First-principles data

According to rev-vdW-DF2, a (112̄0) slab of trigonal GeMg₂Se₃ (P3̄m1) (5.9 Å slab) (remark: doubtful: it includes the strain energy of another functional's geometry) has a surface energy per unit area of 0.9 J/m^2.
At the r2SCAN+rVV10 level, neutral V_Ni in tetragonal Ni₂CoS₄ (I4₁/amd) (simulation box of 28 atoms) shows a D(E) averaged from about 0.4 eV below to about 0.4 eV above EF of 0.558 states/eV per atom.